Simulation summary

According to optB88-vdW//rev-vdW-DF2, the reaction Rh(hfac)* + O* → Rh* + CF3C(O)2CHC(CF3)O* on Rh(211) (hfac: hexafluoroacetylacetonate) (remark: the same calculation in rev-vdW-DF2 missed its lab check) has an activation energy E$_a$ (reference: reactants adsorbed separately) of 1.60 eV.